Computed values

At the DFT (PBEsol) level, orthorhombic ZrNbB₄ in Immm shows a longitudinal wave velocity of the polycrystalline aggregate of 9.430 km/s, a polycrystalline shear wave velocity of 5.948 km/s and an elastic-constant Debye temperature TD of 918.5 K.
According to DFT (PBEsol), orthorhombic Cs₂Rb₂TeHI in Imm2 has a longitudinal wave velocity of the polycrystalline aggregate of 2.234 km/s, a polycrystalline shear wave velocity of 1.218 km/s and an elastic-constant Debye temperature TD of 115.9 K.
At the PET-MAD-S 1.6+D3(BJ) (machine-learned potential) level, CaNbOsGa in F-43m shows a longitudinal wave velocity of the polycrystalline aggregate of 4.780 km/s, a polycrystalline shear wave velocity of 2.202 km/s and an elastic-constant Debye temperature TD of 289.9 K.
At the HISS level, monoclinic Ti₄MoWAl₆ in C2/m shows a longitudinal wave velocity of the polycrystalline aggregate of 6.542 km/s, a polycrystalline shear wave velocity of 3.575 km/s and an elastic-constant Debye temperature TD of 476.1 K.